Simulation summary

Within DFT (PBEsol), Zr3CuZn2 (P4/mmm) is found to have a resistivity times mean free path, ρλ (in the basal plane) of 13.53 10⁻¹⁶ Ω m², a resistivity times mean free path, ρλ (along c) of 17.59 10⁻¹⁶ Ω m², a Poisson's ratio (Hill average) of 0.382, a longitudinal speed of sound in a polycrystal of 4.676 km/s, a transverse speed of sound in a polycrystal of 2.043 km/s and an elastic Debye temperature of 264.7 K.
Within hybrid DFT (HSE06), ZnCu₂GeTe₄ (I4̄2m) is found to have a theoretical band gap of 0.5 eV.